compound	space group	case	method	remark	result
Ta5VFeIr	Pmm2	-	PET-OMat-S (machine-learned potential)	-	volume 16.3 Å3/atom
Mo4 Ta1 W2	I4mm	neutral tungsten on the tantalum site, 35-site supercell	r²SCAN+SOC	-	density of states within about 0.4 eV of the Fermi energy 0.447 states/eV per atom
Nb1 Ta3 V3	R-3	-	DFT (PBEsol)	-	density of states within about 0.4 eV of the Fermi energy 1.514 states/eV per atom; mixing energy relative to Ta6Nb and V6Nb in the R-3 structure 18.81 meV/atom
lutetium phosphate	I41/a	(001)-oriented surface, 13.7-Å-thick slab	HISS	doubtful: it includes the strain energy of another functional's geometry	E_surf 0.84 J m-2
Cd8 S3 Se4 Te1	Cm	-	Stillinger-Weber (force field)	-	S-wave velocity of the polycrystalline material 2.437 km/s; Debye temperature from elastic constants 267.6 K
Al1 Cu1 Ni2	I4/mmm	(100)-oriented surface, 9.3-Å-thick slab	r²SCAN+rVV10	-	E_surf 2.52 J m-2
WO2Cl2	-	sheet	TASK	-	ionisation energy 8.65 eV
strontium carbonate	Ama2	(110)-oriented surface, 8.0-Å-thick slab	DFT-LDA	-	electron affinity (EA) 1.32 eV